First-principles data

Si(100)-(2×1)-H phase with all dimers doubly occupied as H–Si–Si–H, band of the skeletal bend at CH bonded to two C and Hf (mixed with the skeletal bend at Hf bonded to five C, two N and Si; bend of CH bonded to two C and Hf; 2 modes per cell) at the reacting site after the step Si-H* + HfCp(NMe2)3 → Si-Hf(C5H5)(NMe2)2* + HNMe2, simulation cell of 1.2 nm² by DFT-PBEsol (remark: not checked against measurements; the product may have lower forms; rough, from few k-points) → absolute IR intensity A per cell (E ∥ surface, both directions summed) 7.4 km/mol
α-cristobalite SiO2(101) with 4.9 single silanols per nm², band of the symmetric N-C stretch of CH3 bonded to N (mixed with the rock of CH3 bonded to N; one mode per cell) at the reacting site after the step O-H* + SiMe2(NMe2)2 → O-SiMe2(NMe2)* + HNMe2, 1.6 nm² cell by rev-vdW-DF2 (remark: not checked against measurements; the product may have lower forms) → out-of-plane IR intensity per cell 22 km/mol